Computed values

Compound  Symmetry  Method  Result
InGa2AlPN3  Pmm2  r²SCAN  mean bond length at the P site for 4-fold coordination 2.293 angstrom
As1 Ba2 P1 Sc2  Imma, orthorhombic  r²SCAN  mean bond length at the P site for 4-fold coordination 2.684 angstrom
P5 Sb1 Sn3 Zn3  Cm, monoclinic  r²SCAN  mean bond length at the P site for 4-fold coordination 2.488 angstrom; mean bond length at the Sb site for 4-fold coordination 2.627 angstrom
Ag2 Hf2 Nb1 O10 P1  C2, monoclinic  r²SCAN  mean bond length at the P site for 4-fold coordination 1.546 angstrom; mean bond length at the Nb site for 4-fold coordination 1.839 angstrom
P1 Sb3 Sn2 Zn2  C2, monoclinic  r²SCAN  mean bond length at the P site for 4-fold coordination 2.474 angstrom; mean bond length at the Sb site for 4-fold coordination 2.736 angstrom
As1 Ga2 P1  Cmmm, orthorhombic  HSE06  mean bond length at the P site for 4-fold coordination 2.380 angstrom
Al1 As1 Ga2 In1 P3  Cm, monoclinic  r²SCAN  mean bond length at the P site for 4-fold coordination 2.423 angstrom; mean bond length at the As site for 4-fold coordination 2.476 angstrom